First-principles data

Calculations on HfZr3Bi2As2 (P3m1) with DFT (r2SCAN) yield a per-atom electron population of the occupied Hf(5d) states of 3.1, a Hf 5d-band center vs. E_F (occupied states) of -2.82 eV, a per-atom electron population of the occupied Zr(4d) states of 3.1, a Zr 4d-band center vs. E_F (occupied states) of -2.55 eV, a per-atom electron population of the occupied Bi(6s) states of 1.6 and a Bi 6s-band center vs. E_F (occupied states) of -11.26 eV.
Calculations on AuBeCsS₂ (#67) with r2SCAN+rVV10 yield a per-atom electron population of the occupied Cs(5p) states of 5.9, an occupied Cs 5p band center relative to the valence band maximum of -9.46 eV, a per-atom electron population of the occupied Au(5d) states of 9.6, an occupied Au 5d band center relative to the valence band maximum of -4.28 eV, a per-atom electron population of the occupied S(3p) states of 4.8 and an occupied S 3p band center relative to the valence band maximum of -3.73 eV.
Calculations on Y2HfRh5Ga2 (P4/mbm) with DFT (r2SCAN) yield a per-atom electron population of the occupied Y(4d) states of 2.0, an Y 4d-band center vs. E_F (occupied states) of -2.64 eV, a per-atom electron population of the occupied Hf(5d) states of 2.7, a Hf 5d-band center vs. E_F (occupied states) of -2.57 eV, a per-atom electron population of the occupied Rh(4d) states of 8.4 and a Rh 4d-band center vs. E_F (occupied states) of -2.59 eV.
With DFT (r2SCAN), we obtain for GaN₂SV₄ (#187) a per-atom electron population of the occupied Ga(4s) states of 1.2, a Ga 4s-band center vs. E_F (occupied states) of -6.37 eV, a per-atom electron population of the occupied Ga(4p) states of 2.3, a Ga 4p-band center vs. E_F (occupied states) of -2.97 eV, a per-atom electron population of the occupied V(3d) states of 3.7 and a V 3d-band center vs. E_F (occupied states) of -2.52 eV.
With DFT (r2SCAN), we obtain for alpha-Bi₂O₃ (#14) a per-atom electron population of the occupied Bi(6s) states of 1.7, an occupied Bi 6s band center relative to the valence band maximum of -8.34 eV, a per-atom electron population of the occupied Bi(6p) states of 1.4, an occupied Bi 6p band center relative to the valence band maximum of -3.52 eV, a per-atom electron population of the occupied O(2p) states of 5.0 and an occupied O 2p band center relative to the valence band maximum of -2.50 eV.
Calculations on PuMn2 (R-3m) with DFT (r2SCAN) yield a per-atom electron population of the occupied Pu(6d) states of 3.0, a Pu 6d-band center vs. E_F (occupied states) of -2.25 eV, a per-atom electron population of the occupied Pu(5f) states of 5.3, a Pu 5f-band center vs. E_F (occupied states) of -1.24 eV, a per-atom electron population of the occupied Mn(3d) states of 5.6 and a Mn 3d-band center vs. E_F (occupied states) of -2.88 eV.
With DFT (r2SCAN), we obtain for BaO₆Se₂Zn (#14) a per-atom electron population of the occupied O(2p) states of 5.0 and an occupied O 2p band center relative to the valence band maximum of -2.45 eV.
With DFT (r2SCAN), we obtain for Sr2BiCuO6 (C2/m) a per-atom electron population of the occupied Bi(6s) states of 1.0, an occupied Bi 6s band center relative to the valence band maximum of -8.99 eV, a per-atom electron population of the occupied Bi(6p) states of 1.1, an occupied Bi 6p band center relative to the valence band maximum of -4.09 eV, a per-atom electron population of the occupied Cu(3d) states of 9.0 and an occupied Cu 3d band center relative to the valence band maximum of -3.07 eV.
Calculations on Ca₂GeIr₂Si (#99) with DFT (r2SCAN) yield a per-atom electron population of the occupied Ir(5d) states of 8.2, an Ir 5d-band center vs. E_F (occupied states) of -3.41 eV, a per-atom electron population of the occupied Ge(4s) states of 1.6, a Ge 4s-band center vs. E_F (occupied states) of -9.37 eV, a per-atom electron population of the occupied Ge(4p) states of 3.4 and a Ge 4p-band center vs. E_F (occupied states) of -3.58 eV.
With DFT (r2SCAN), we obtain for GaMgNbRu (#216) a per-atom electron population of the occupied Ga(4p) states of 2.8 and an occupied Ga 4p band center relative to the valence band maximum of -3.02 eV.
Calculations on B₆Ir₉La₂ (#191) with DFT (r2SCAN) yield a per-atom electron population of the occupied B(2p) states of 2.5 and a B 2p-band center vs. E_F (occupied states) of -5.05 eV.
Calculations on As₄Au₃Ba₂Cu (#115) with DFT (r2SCAN) yield a per-atom electron population of the occupied Ba(5p) states of 6.0, a Ba 5p-band center vs. E_F (occupied states) of -13.61 eV, a per-atom electron population of the occupied Cu(3d) states of 9.8, a Cu 3d-band center vs. E_F (occupied states) of -2.56 eV, a per-atom electron population of the occupied Au(5d) states of 9.6 and an Au 5d-band center vs. E_F (occupied states) of -4.95 eV.